First-principles data

Within HSE06, I on a lattice site (I_Se) in Se (space group Pm-3m) (sublattice concentration 1/32) (remark: doubtful) is found to have a substitutional energy of 0.71 eV. Within r2SCAN, W substituting for Ti in TiPd2Au4 (space group C2/m) (1 in 4) is found to have a substitutional energy of 2.82 eV. Within r2SCAN, Nb substituting for W in WAs2 (space group C2/m) (1 in 12) is found to have a substitutional energy of -1.59 eV. A Pb-for-Sn substitution (Pb_Sn) (site 1 of 3) in Ge6SiSn3 (space group Cm) (sublattice concentration 1/9) was studied in r2SCAN, where its substitutional energy equals 0.52 eV.